Computed values

With PBE0-D3(BJ)//ωB97X-D3(BJ), we obtain for the gas-phase dissociative ionization e⁻ + AlMeBr → AlMe⁺ + Br + 2 e⁻ (remark: not checked against measurements) a 0 K thermochemical threshold energy of 10.74 eV. Calculations on P on Ge's site in rutile GeO2 [P42/mnm] (charge +1, no free-carrier scattering, 1e20 defects/cm³, averaged over directions) with r2SCAN + T-matrix and Boltzmann transport (remark: this method missed its lab check on dopants that give free carriers) yield a phonon thermal conductivity at room temperature with the defect's mass mismatch but unchanged force constants of 50.6 W m-1 K-1. Calculations on an O vacancy with one H inside, in amorphous InZnO (cation ratio In:Zn = 2:1) (defect charge state +1, H forming bonds of 1.74 Å with Zn and of 2.15 and 2.21 Å with In, minimum H–O separation 2.53 Å) with DFT (r2SCAN) (remark: a learned potential made the glass; this method's wavenumbers just missed their lab check) yield a harmonic ν_max of H of 1198 cm-1 and a Bader charge of H of -0.50 e. With ωB97M-V//ωB97X-D3(BJ), we obtain for the gas-phase reaction Al(CH3CH(CH3)O)(CH3)2 + Si(O)(OSiH3)3 → Al(CH3CH(CH2)O)(CH3)2 + Si(OH)(OSiH3)3 (second reactant: a molecular model of a non-bridging oxygen, which is an Si-O radical; surface modeled: silica) (remark: not checked against measurements; the saddle lies below the separated products) a H(TS) − H(separated reactants) at 298 K on the doublet (S = 1/2) surface of -118.2 kJ/mol. With PBEsol on HSE06 geometries, we obtain for N on Al's site in wurtzite AlN [P63mc] (charge -2, spin 1, about Cs symmetry, nucleus: Al with 4 N at 1.88 to 1.89 Å, 4.47 Å from the atom with the most spin, mean of 2 alike) a ²⁷Al nuclear quadrupole coupling constant (NQCC) of -0.88 MHz and a Voronoi spin population of the atom of 0.003 electrons. With optB88-vdW//r2SCAN+rVV10, we obtain for the reaction [C2H5O]* + Ru(dmbd)(CO)3 → [C2H5O]Ru(dmbd)(CO)2* + CO (Ru(dmbd)(CO)3 = tricarbonyl(2,3-dimethylbutadiene)ruthenium) at a full inhibitor layer of ethanol (bound by EtOH → C2H5O* + ½ H2; 5.7 per nm²) on bare (0001) face of ruthenium (1.57 nm² surface unit cell) (remark: not checked against measurements; other bonds change too) a reaction energy with the products still adsorbed, referenced to the separated reactants of 1.16 eV. Calculations on trisilylamine adsorbed on amorphous Al2O3 with 7.2 OH per nm² (associative (non-dissociative) adsorption at 0.90 nm⁻²) with r2SCAN+rVV10 (remark: one small patch, and a learned potential made the glass; the surface is metastable, as it has a lower form) yield a shortest nonbonded Si···O distance between adsorbate Si and surface O of 2.68 Å, a maximum change in Si–H bond length upon adsorption of 0.016 Å and a maximum change in Si–N bond length upon adsorption of 0.010 Å. Calculations on a Ga vacancy near the interface of Al2O3 on GaN(0001) (0.8 Å into the GaN from interface 1, the Ga face, (0001), of GaN against Al2O3, at a site bonded to 3 N + 1 O, Fermi level at the VBM of GaN, against α-Ga) with DFT (r2SCAN) (remark: one site in one model; not checked against measurements) yield a formation energy (q = -1) of 7.79 eV. Calculations on the gas-phase reaction ZnMe(NHMe) → ZnHMe + HN=CH2 with PBE0-D3(BJ) (remark: not checked against measurements) yield an enthalpy of activation at 298 K (one step) of 173.7 kJ/mol and a single-step entropy of activation, ΔS‡, at 298 K and 1 bar of -18 J/(mol K). Calculations on the first intermediate in the aqueous cleavage of the Sn-O bond of Sn(CH3)(OH)2-OSn(OH)2CH3 (a cluster model of a tin-oxo resist) by HF2⁻ with NH4⁺ (3 further explicit waters, etchant at 1 mol/L, its parts already together, a path on which the metal first binds the new group; at this point: with the bond whole and a new group other than water on the metal) with B3LYP-D4/C-PCM yield a Sn–O distance to the leaving group of 1.995 Å, a length of the new Sn-F bond of 2.064 Å and an angle between the newly bound group and the leaving group at the reaction center of 92 °. Calculations on monoclinic ScRe2O6 [P21/c, no. 14] (r2SCAN-relaxed structure, b < c < a) with DFT (PBEsol) yield a resistivity × mean free path (constant MFP, based on direction-averaged conductivity) of 27.1 ×10⁻¹⁶ Ω m². With scalar-relativistic r2SCAN, we obtain for a free pair of neutral zinc and gold atoms (lowest-energy state found, classical scattering from the repulsive branch, Au incident on Zn at rest, as a function of laboratory energy) (remark: not checked against measurements) a nuclear stopping cross-section εn at an incident energy of 401 eV of 698 eV Å², a nuclear stopping cross-section εn at an incident energy of 1204 eV of 1350 eV Å², a nuclear stopping cross-section εn at an incident energy of 4013 eV of 2530 eV Å² and a nuclear stopping cross-section εn at an incident energy of 12038 eV of 4270 eV Å². Calculations on tetrakis(dimethylamido)hafnium adsorbed on a full inhibitor layer of hexamethyldisilazane (bound by SiMe3(NHSiMe3) + H* → SiC3H9* + SiC3H11N; 2.5 per nm²) on amorphous HfO2 with 6.7×10¹⁴ OH/cm² (1.19 nm² surface unit cell) with HSE06-D3(BJ)//r2SCAN+rVV10 (remark: not checked against measurements; one patch of a glass that a learned potential made) yield a ΔE_ads for the molecularly adsorbed state (negative = stable) of -0.92 eV. With transition-state theory on r2SCAN+rVV10, we obtain for the reaction [C5H4N]* + Ru(EtCp)2 → EtCp* + [C5H4N]Ru(EtCp)* (Ru(EtCp)2 = bis(ethylcyclopentadienyl)ruthenium) at a full inhibitor layer of pyridine (bound by pyridine → C5H4N* + ½ H2; 4.5 per nm²), less one molecule per cell, on TiN (100), bare (10 Pa gas pressure, 1.78 nm² cell) (remark: not checked against measurements; a structure isn't fully relaxed; from a constrained structure, not a true saddle; its electronic state is in doubt; with estimated vibrations) an Ea(from adsorbed state, 250 °C) in the Arrhenius rate law of 5.95 eV, a log10 of the frequency factor for reaction of the adsorbed molecule in s⁻¹ at 250 °C of 13.5 and a log10 k_fwd (k_fwd in s⁻¹, adsorbed reactant) at 250 °C of -43.8. With ωB97X-D3(BJ), we obtain for gaseous AlF(OH)2⁻ (doublet, anion of: fluorodihydroxoaluminium) a d(Al–F) of 1.706 Å, a minimum Al–O distance between central atom and ligand of 1.759 Å, a longest Al–O distance from the central atom to a ligand of 1.766 Å, a narrowest F–Al–O angle of 108 °, a widest angle at aluminum between Al–F and Al–O bonds of 114 ° and a ∠O–Al–O of 110 °. With ωB97M-V//ωB97X-D3(BJ), we obtain for the removal of one fluorine atom from an isolated LuF3 molecule to leave LuF2 (remark: not checked against measurements) a bond dissociation energy D_0 of 6.49 eV. Calculations on the reaction Rh(acac)(cod)(g) + 24 H2O(g) → Rh(s) + 13 CO2(g) + 67/2 H2(g) (acac: acetylacetonate, cod: 1,5-cyclooctadiene) with ωB97M(2) with measured sublimation enthalpies (remark: the same calculation in ωB97M-V missed its lab check) yield a reaction enthalpy at 298 K of 10.04 eV. With detailed balance with unit sticking on r2SCAN+rVV10//rev-vdW-DF2, we obtain for HF adsorbed on the Si-terminated TaSi2(10-12) surface (remark: the same calculation in rev-vdW-DF2 missed its lab check on binding energies) a base-10 logarithm of the desorption rate constant in s⁻¹ at 200 °C of 11.6, a base-10 logarithm of the desorption rate constant in s⁻¹ at 300 °C of 11.9 and a base-10 logarithm of the desorption rate constant in s⁻¹ at 400 °C of 12.1. With ωB97M-V//ωB97X-D3(BJ), we obtain for gaseous Mo(CO)6 (name: hexacarbonylmolybdenum) (remark: not checked against measurements) an adiabatic electron affinity of 0.30 eV and a vertical detachment energy of the anion of 1.21 eV. With RPBE//rev-vdW-DF2, we obtain for CH3* → CH2* + H* on Cu(111) (remark: not checked against measurements) a reaction energy with each species adsorbed separately of 0.87 eV. With CCSD(T)//ωB97X-D3(BJ), we obtain for the gas-phase dissociative ionization e⁻ + InMe(nPr) → InMe + nPr⁺ (rearranged) + 2 e⁻ (remark: not checked against measurements) a 0 K thermochemical threshold energy of 8.18 eV. Calculations on C2H6* → C2H5* + H* on Mo(111) with RPBE//rev-vdW-DF2 yield a transition-state energy relative to the gas-phase reactant of 0.93 eV. Calculations on a Ga atom (neighbours O at 1.84, 1.85 and 1.86 Å; nearest metal Ga at 2.94 Å; 1.66 Å from the defect) with the most spin in its sphere at an O vacancy (charge +1; the missing O was bonded to 3 Ga; nearest metals Ga at 1.7 Å, Ga at 1.8 Å, Ga at 2.1 Å, Ga at 3.1 Å and Ga at 3.1 Å) in amorphous form of Ga2O3 with DFT (r2SCAN) (remark: a learned potential made the glass; this form is never the stable one in HSE06) yield a spin-up minus spin-down s-electron count in the atomic PAW sphere of 0.123 electrons, a p component of the local spin magnetization in the PAW sphere of 0.113 electrons and a local d spin magnetization in the PAW sphere of 0.005 electrons. With r2SCAN+rVV10, we obtain for interstitial S inside the layer in free-standing monolayer WS2 (2H) under 2% biaxial compression (remark: the same atoms are lower as another defect; such values missed their lab check) a (2+/+) charge transition level above the VBM of -0.44 eV, a (2+/+) charge transition level below the CBM of 2.54 eV, a position of the +2/+1 defect transition level relative to E_vac of -6.30 eV, a (+/0) charge transition level above the VBM of 0.41 eV, a (+/0) charge transition level below the CBM of 1.70 eV and a position of the +1/0 defect transition level relative to E_vac of -5.46 eV. With HSE06 ΔSCF on r2SCAN geometries, we obtain for a substitutional B impurity paired with a substitutional P impurity (B(Ge)–P(Ge)) in diamond-cubic germanium [Fd-3m, no. 227] (at the measured lattice, charge 0, atom: P with 1 B at 2.06 Å and 3 Ge at 2.45 Å, part of the defect) (remark: such values missed their lab check, which had only other elements; one k-point can split like atoms by about 0.3 eV) a P 2p binding energy minus that of phosphorus substituting for germanium in charge state +1 of -0.14 eV. With DFT (r2SCAN), we obtain for wurtzite AlN with Sc on 41.7% of the cation sites, with the dopants filling adjacent basal planes in turn (stress-free, Al28Sc20N48 cell) a clamped static relative permittivity perpendicular to the c axis of 10.10 and a static k value along c at fixed strain of 11.45. Calculations on the model's only Si atom bonded to two O and two Si in the Si0.5Ge0.5 in a stack of SiO2 on relaxed Si0.5Ge0.5(001) with PBEsol on HSE06 geometries (remark: atoms' shifts narrowly missed their lab check; one small model of the interface; the alloy is an ordered stand-in; the frozen core made Si's shifts 12% too large in test molecules) yield an initial-state Si 2p binding-energy shift (relative to the mean line inside the Si0.5Ge0.5) of 0.52 eV. With ωB97M-V//ωB97X-D3(BJ), we obtain for gaseous SbO2Cl (name: chlorodioxoantimony) (remark: not checked against measurements) a VIE of 11.41 eV, a first adiabatic ionization energy of 10.89 eV, a vertical electron affinity of 2.04 eV and an adiabatic electron affinity of 3.50 eV. Calculations on gaseous IrCp(CO)(PMe3) (name: carbonyl(cyclopentadienyl)(trimethylphosphine)iridium) with binary-encounter-Bethe (BEB) theory on Hartree-Fock orbitals with an ωB97M-V threshold (remark: not checked against measurements; Hartree-Fock's electronic state may differ from DFT's) yield a total electron impact ionisation cross-section at 8 eV of 0.453 Å², a total electron impact ionisation cross-section at 10 eV of 1.34 Å², a total electron impact ionisation cross-section at 12 eV of 2.85 Å², a total electron impact ionisation cross-section at 15 eV of 5.57 Å², a total electron impact ionisation cross-section at 20 eV of 11.9 Å² and a total electron impact ionisation cross-section at 30 eV of 21.6 Å². With HSE06 on r2SCAN geometries, we obtain for an In atom (bonded to 6 O at 2.04 to 2.61 Å) in amorphous form of InGaZnO4 (quenched structure 5, no defects) (remark: such values missed their lab check, which had only other elements; a learned potential made the glass; the sign means little, as η is near 1) a ¹¹⁵In C_Q of -282 MHz. Calculations on dissociative ionization of gaseous CoO(OH) by electron impact to give CoO + OH⁺ + 2 e⁻ with PBE0-D3(BJ)//ωB97X-D3(BJ) (remark: not checked against measurements) yield a 0 K thermochemical threshold energy of 16.88 eV. Calculations on Cl on O's site in amorphous Ga-Zn oxide (Ga:Zn = 1:5) (Fermi level at the conduction band minimum, against ½Cl2 and ½O2) with DFT (r2SCAN) (remark: a learned potential made the glass; not checked against measurements) yield a standard deviation of the site-dependent formation energy for the charge state q = +1 of 0.59 eV.